{"formula": "monoclinic PbGeS₂(001)", "sg": "P2₁", "xc": "DD-RSH-CAM, with the vacuum from r²SCAN+rVV10", "IP (DD-RSH-CAM) [eV]": 4.50, "electron affinity (EA) from the DD-RSH-CAM hybrid functional [eV]": 3.07}
{"formula": "tetragonal Pb₂HfO₆(110)", "sg": "P4₂/mnm", "xc": "DD-RSH-CAM, with the vacuum from r²SCAN+rVV10", "IP (DD-RSH-CAM) [eV]": 9.47, "electron affinity (EA) from the DD-RSH-CAM hybrid functional [eV]": 6.20}
{"formula": "hexagonal ScAlCO(101̄0)", "sg": "P6₃mc", "xc": "DD-RSH-CAM, with the vacuum from r²SCAN+rVV10", "IP (DD-RSH-CAM) [eV]": 4.48, "electron affinity (EA) from the DD-RSH-CAM hybrid functional [eV]": 1.99}
{"formula": "WSI", "sg": "F-43m", "case": "(100) surface", "xc": "DD-RSH-CAM, with the vacuum from r²SCAN+rVV10", "IP (DD-RSH-CAM) [eV]": 5.16, "electron affinity (EA) from the DD-RSH-CAM hybrid functional [eV]": 2.92}
{"formula": "tetragonal AgZn₂AlS₄(101)", "sg": "I4̄2m", "xc": "DD-RSH-CAM, with the vacuum from r²SCAN", "IP (DD-RSH-CAM) [eV]": 7.12, "electron affinity (EA) from the DD-RSH-CAM hybrid functional [eV]": 3.37}